Calculated properties

An argon interstitial (Ar_i) in ordered GeSe0.75S0.25 (space group P-1) (ordered phase of the alloy) was studied in DD-RSH-CAM (remark: the guest may have taken a host atom's site; this charge state isn't settled), where its closest argon–selenium distance, charge state +2 equals 2.89 Å and its closest argon–germanium distance, charge state 0 equals 2.99 Å.